DFT results

crystal, symmetry, system, theory, remark, result
ordered Sn0.5Ge0.5Te0.5Se0.5, Cm, 2 + 2 superlattice, LDA, -, theoretical band-gap energy 0.38 eV
Zr3CN, R-3, -, PBEsol, -, "near-Fermi-level density of states (DOS, window half-width ≈ 0.4 eV) 0.603 states/eV per atom"
AuCuPd, P2/m, 1 + 1 superlattice, EAM (force field), doubtful: it relaxed to a cell whose proportions differ from the given one's by over 8%, volume per atom 14.7 Å^3/atom
Pd2Ni2SeSTe2, P3m1, 2 + 2 superlattice, PBEsol, -, "near-Fermi-level density of states (DOS, window half-width ≈ 0.4 eV) 0.598 states/eV per atom"
GdLaO3, P3m1, -, PBEsol, -, theoretical band-gap energy 3.30 eV
Li4GaBSb2, R-3m, 1 + 1 superlattice, PBE, -, mass per unit volume 4.223 g/cm^3; average distance from each atom to its closest neighbor 2.698 Å; cell parameter a 4.617 Å; c-axis length 22.48 Å; average distance from Ga to its 8 nearest neighbors 2.904 Å; average distance from B to its 8 nearest neighbors 2.745 Å
GaS, -, "two-dimensional structure, two layers, parallel, S over Ga", r²SCAN+D3(BJ), -, valence band maximum below the vacuum level 6.16 eV
Fe2CoAu, Pmmm, -, PBEsol, doubtful: it includes the strain energy of another functional's geometry, ΔEf 0.12 eV atom⁻¹
FeW, P4/nmm, 2 + 2 superlattice, RPBE, not the ground state; doubtful: it includes the strain energy of another functional's geometry, ΔEf 0.16 eV atom⁻¹
Ge2SbBiSe5, -, "two-dimensional structure, two layers, turned 180°, Se over a deeper Se", rev-vdW-DF2, doubtful, valence band maximum below the vacuum level 5.26 eV
Co2NiIrAl4, P4/mmm, 1 + 1 superlattice, PBEsol, -, mass per unit volume 8.243 g/cm^3; average distance from each atom to its closest neighbor 2.485 Å; cell parameter a 4.074 Å; c-axis length 5.786 Å; average distance from Ni to its 8 nearest neighbors 2.471 Å; average distance from Ir to its 8 nearest neighbors 2.526 Å
ordered Al0.5In0.5BSb2, P-4m2, 2 + 2 superlattice, r²SCAN, -, volume per atom 24.8 Å^3/atom
ordered Rb0.5K0.5Cl, P4/mmm, 1 + 1 superlattice, GW (G0W0 from PBE), -, theoretical band-gap energy 7.42 eV
ZrSnS4, P3m1, -, PBE+D3(BJ), -, volume per atom 22.3 Å^3/atom
HfS2, -, "two-dimensional structure, two layers, turned 180°, S over Hf", PBE+D3(BJ), -, valence band maximum below the vacuum level 6.33 eV
AgCu2In, P4/mmm, -, PBE, -, theoretical band-gap energy 0.00 eV
Bi2Te3, -, "two-dimensional structure, two layers, parallel, Te over Bi", rSCAN, -, E_vac − E_CBM 4.29 eV
TiCrN2, P4/mmm, 1 + 1 superlattice, PBEsol, -, magnetic moment per atom 0.59 μ_B/atom
ordered ThSi0.5Ge0.5Te, P4/mmm, 1 + 1 superlattice, HSE06, -, theoretical band-gap energy 0.00 eV
Sc2TaNbAuAg, Cm, 2 + 2 superlattice, PBEsol, -, theoretical band-gap energy 0.00 eV
ordered In0.5Ga0.5Sb0.75P0.25, P-42m, 2 + 2 superlattice, LDA, -, ΔEf -0.10 eV atom⁻¹
NiPtPd2Si4, Pm, 1 + 1 superlattice, PBE, -, volume per atom 14.5 Å^3/atom
VSiC2, P6_3mc, -, PET-MAD-S 1.6 (machine-learned potential), -, ΔEf -0.06 eV atom⁻¹
ordered HfGe0.5Si0.5O4, I-4, -, PBEsol, -, volume per atom 9.9 Å^3/atom